Simulation summary

We ran Hartree-Fock on a neutral Ga monovacancy (V<sub>Ga</sub>) in Zn<sub>3</sub>GaAlN<sub>4</sub> (Cc, No. 9) (calculated in a cell of 36 atoms) and found that its total magnetic moment per cell is 3 μ_B and its largest single-site spin moment (m<sub>max</sub>) is 0.766 μ_B.
When Nb at the Al position (Nb<sub>Al</sub>) (site 3 of 3) in aluminum tetraoxycarbide (Cmc2<sub>1</sub>, No. 36) (12.5% Nb doping) is calculated with PBEsol, the total magnetic moment per cell is 2 μ_B.
We ran PBEsol+U on S substituting for O (next to 2 Mn and 1 W) in Mn2HfWO8 (Cmmm) (1 in 16) (remark: not the ground state) and found that its total magnetic moment per cell is 16 μ_B and its largest single-site spin moment (m<sub>max</sub>) is 3.837 μ_B.
When vanadium at the Ga position in chalcopyrite copper gallium telluride (I-42d, No. 122) (1/10 substitution) is calculated with HSE06, the total magnetic moment per cell is 2 μ_B and the largest single-site spin moment (m<sub>max</sub>) is 2.216 μ_B.
When a neutral Zn monovacancy (V<sub>Zn</sub>) (next to 3 S and 1 Se) in Be<sub>2</sub>Zn<sub>3</sub>S<sub>3</sub>Se<sub>2</sub> (R3m, No. 160) (calculated in a cell of 70 atoms) is calculated with DD-RSH-CAM (remark: doubtful), the total magnetic moment per cell is 2 μ_B.
When a neutral Sn monovacancy (V<sub>Sn</sub>) (site 2 of 2) in Li<sub>2</sub>SnS<sub>3</sub> (C2/c, No. 15) (calculated in a cell of 24 atoms) is calculated with BEEF-vdW (remark: doubtful: the moment doesn't fit the electron count, so bands are partly filled on this k-mesh), the total magnetic moment per cell is 2.375 μ_B and the largest single-site spin moment (m<sub>max</sub>) is 0.346 μ_B.
We ran PBEsol on a neutral O vacancy (next to 1 Sb) in Ba4NiSbO8 (Cmmm) (28-atom cell) and found that its total magnetic moment per cell is 1.999 μ_B and its largest single-site spin moment (m<sub>max</sub>) is 0.825 μ_B.
When Pt at the Li position (Pt<sub>Li</sub>) in Li<sub>2</sub>Ba<sub>2</sub>ZrS<sub>5</sub> (C2/m, No. 12) (1/6 substitution) is calculated with PBEsol, the total magnetic moment per cell is 1 μ_B and the largest single-site spin moment (m<sub>max</sub>) is 0.317 μ_B.
When Ta at the Zr position (Ta<sub>Zr</sub>) (next to 3 S and 3 Se) in a sheet of Zr<sub>2</sub>TiS<sub>3</sub>Se<sub>3</sub> (1/6 substitution) is calculated with PBEsol (remark: doubtful), the total magnetic moment per cell is 0.496 μ_B and the largest single-site spin moment (m<sub>max</sub>) is 0.065 μ_B.
We ran PBEsol on Co at the Ta position (Co<sub>Ta</sub>) in wolframite indium tantalate (P2/c, No. 13) (1/4 substitution) and found that its total magnetic moment per cell is 2 μ_B and its largest single-site spin moment (m<sub>max</sub>) is 1.061 μ_B.
We ran PBEsol on N at the O position (N<sub>O</sub>) (site 1 of 2) in Rb<sub>4</sub>RhO<sub>5</sub> (I4, No. 79) (1/15 substitution) and found that its total magnetic moment per cell is 6 μ_B and its largest single-site spin moment (m<sub>max</sub>) is 1.161 μ_B.
When Zr substituting for Ba in rock-salt BaO (Fm-3m) (1 in 16) is calculated with mBJ (remark: doubtful: the moment doesn't fit the electron count, so bands are partly filled on this k-mesh), the total magnetic moment per cell is 1.333 μ_B and the largest single-site spin moment (m<sub>max</sub>) is 0.029 μ_B.